{"compound": "NiF2(110) surface", "system": "top Ni atom (originally bonded to 5 F) carrying 2 Br (the surface has 2 F fewer), 1.20 nm² cell", "method": "r2SCAN+rVV10", "net Bader charge on the Ni atom [e]": 1.32, "net Bader charge of all ligands [e]": -0.93, "outward displacement of the Ni atom [angstrom]": 0.07, "shortest surface bond of the Ni atom [angstrom]": 1.98, "number of remaining Ni–surface bonds": 4}